First-principles data

Compound	Symmetry	System	Theory	Remark	Substitution energy [eV]
BaHfS3	Cmmm	O substituting for S (6-fold site), 1 in 18	MACE-MPA-0+D3(BJ) (machine-learned potential)	-	-3.07
trigonal CrMoN5W3	P3m1	Ta_Mo defect, 1-in-4 replacement	DFT (PBEsol)	-	-1.55
tetragonal Ag2AsCuS4	I-4	Hg_Ag defect (site 1 of 2), 1-in-8 replacement	DFT (PBEsol)	-	0.36
orthorhombic In4N2PSb	Amm2	Te_Sb defect, 1-in-4 replacement	r2SCAN meta-GGA	-	-0.65
B2 RuAl	Pm-3m	Pt substituting for Al, 1 in 16	DFT (PBEsol)	-	1.82
4H-silicon carbide	-	Mn_Si defect (site 2 of 2), 1-in-16 replacement	LAK	doubtful: it includes the strain energy of another functional's geometry	2.95
orthorhombic copper germanium sulfide (Cu2GeS3)	Cmc21	Si_Ge defect, 1-in-6 replacement	r2SCAN+D3(BJ)	doubtful: it includes the strain energy of another functional's geometry	-0.88
Pd8Zn2P	P4/mmm	Al substituting for Zn, 1 in 8	r2SCAN+D3(BJ)	-	-1.24
orthorhombic perovskite strontium zirconate	Pnma	Rb_Sr defect, 1-in-8 replacement	PET-OMat-S (machine-learned potential)	-	3.78
tetragonal Rh3Sc2Y	P4/mmm	Ir_Rh defect (13-fold site), 1-in-12 replacement	PET-OMAD-S (machine-learned potential)	-	0.02
monoclinic Nb2PdS6	C2/m	Mo_Nb defect, 1-in-6 replacement	PET-OMAD-S (machine-learned potential)	doubtful: it includes the strain energy of another functional's geometry	1.20
monoclinic Al2FeLiO6	C2/m	Mn_Fe defect, 1-in-5 replacement	r2SCAN meta-GGA	not the ground state; doubtful: two programs disagree under PBEsol	-0.92
NaBa3Ru2O9	P-3m1	Ca substituting for Ba (site 1 of 2), 1 in 6	DFT (PBEsol)	-	0.60
karrooite (magnesium dititanate)	Cmcm	P_O defect (next to 1 Mg and 3 Ti), 1-in-30 replacement	DFT (PBEsol)	-	7.72
rhombohedral Ge13Si	R3	Al_Ge defect (site 5 of 5), 1-in-52 replacement	MACE-MPA-0 (machine-learned potential)	-	0.20
orthorhombic CuO2Sr	-	Mo_Cu defect, 1-in-8 replacement	HSE06 hybrid DFT	doubtful: it includes the strain energy of another functional's geometry	-3.65
orthorhombic Al4NbRuTi2	Pmmm	W_Nb defect, 1-in-4 replacement	r2SCAN meta-GGA	-	0.77
tetragonal Nb5Te4	I4/m	Sc_Nb defect (7-fold site), 1-in-15 replacement	DFT (PBEsol)	-	-1.46
tetragonal AgBr6Fr2Lu	I4/mmm	Cl_Br defect, 1-in-18 replacement	HSE06 hybrid DFT	doubtful: it includes the strain energy of another functional's geometry	-0.36
tetragonal Br2Cl4PtTl2	I4/mmm	Bi_Pt defect, 1-in-4 replacement	r2SCAN+rVV10	doubtful: it includes the strain energy of another functional's geometry	-0.60
tetragonal MgPPt5	P4/mmm	Ag_Mg defect, 1-in-4 replacement	HSE06 hybrid DFT	-	3.29
Sc2MoSi2	P4/mbm	Nb substituting for Sc, 1 in 12	HSE06 hybrid DFT	-	0.05
chalcopyrite silver indium sulfide	-	Ta_In defect, 1-in-8 replacement	PET-OMat-S (machine-learned potential)	-	0.57
tetragonal Ga5Mn	I4/mcm	Ge_Ga defect (9-fold site), 1-in-20 replacement	MACE-MPA-0 (machine-learned potential)	-	0.20